pristine Mo(110) compared to a-SiO2 with a surface OH density of 4.1 per nm², initial uptake of HfCl4 after the inhibitor aniline (100 Pa; a layer with a one-molecule gap in each cell wherever it stays), precursor at 10 Pa by transition-state theory on r2SCAN+rVV10 (no better than guessing on published processes) (remark: this method missed its lab check on sticking probabilities; first steps on ideal surfaces, not a film's selectivity; one patch of a glass that a learned potential made; the slab has a lower form; this approach missed its lab check on selectivity; uptake on Mo(110) may be too high) => log10 of the ratio of the uptake rate on Mo(110) to that on SiO2 at 150 °C 0.0, log10 of the ratio of the uptake rate on Mo(110) to that on SiO2 at 250 °C 0.0, log10 of the ratio of the uptake rate on Mo(110) to that on SiO2 at 350 °C 0.0